Calculated properties

Within r²SCAN ΔSCF on r²SCAN+rVV10 geometries, a Cl atom (bonded to Mo, and to 2 Cu of the surface; one of 2 alike) of intact adsorbed MoCl5 on bare Cu(111) (coverage 1.14 per nm²) (remark: its lab check passed, but had no case like this; may include a change of magnetic state) is found to have a Cl 2p3/2 binding energy (referenced to the Fermi level, calibrated to one measured line) of 198.45 eV.